Computed values

CrPt9Ag2 [P4/mmm], ferromagnetic by LDA -> magnetic moment 0.21 μB per atom
Co3Cu2AgIn2 [R3m] by r2SCAN -> magnetic moment 0.63 μB per atom
BeMnTe2 [I-42d] by PBEsol (remark: not the ground state) -> magnetic moment 1.25 μB per atom
BaCuNiF6 [C2] by PBEsol+U (remark: doubtful: the run may have ended in a false, metastable or unconverged electronic or spin state) -> magnetic moment 0.22 μB per atom
CoPt [P-3m1], (0001)-plane biaxial strain: -0.5% by LAK -> magnetic moment 1.16 μB per atom; vs measured: unstrained CoPt (tetragonal, P4/mmm): saturation moment per atom = 1.18 μB (low temperature)
Mn3Co5Pd2 [P3m1] by PBEsol -> magnetic moment 0.55 μB per atom
Ni2Cu3 [Immm] by rev-vdW-DF2 -> magnetic moment 0.06 μB per atom
TiIrCoPt [F-43m] by PBEsol -> magnetic moment 0.35 μB per atom
Cr3Ge [Fm-3m], (111)-plane biaxial strain: -0.5% by TASK -> magnetic moment 0.64 μB per atom
Lu2Fe2O3Se2 [I4/mmm], in the unit cell of Pr2Fe2O3Se2 by r2SCAN -> magnetic moment 0.89 μB per atom
Cu2MnSiSSe3 [Cm] by TPSS -> magnetic moment 0.62 μB per atom
KNiRhCl6 [P312] by rMGGAC -> magnetic moment 0.22 μB per atom
W2MoVTe8 [P3m1], (0001)-plane biaxial strain: +0.75% by rev-vdW-DF2 -> magnetic moment 0.07 μB per atom
La2TbAg [P4/mmm] by HSE03 -> magnetic moment 1.95 μB per atom
Tl2MnF4 [I4/mmm] by PBEsol+U -> magnetic moment 0.71 μB per atom
Co3Au3Sn2 [Pm], -2% uniaxial deformation along [010] by HSE12s -> magnetic moment 0.00 μB per atom